DFT results

Hf3ZrSe12 [Cm] was studied in r2SCAN+rVV10, where its mixing energy relative to HfSe₃ and ZrSe₃ in the P21/m structure equals 0.064 meV/atom.